DFT results

r²SCAN run on LiThSb (P4/nmm) finished: volume = 25.3 Å³ per atom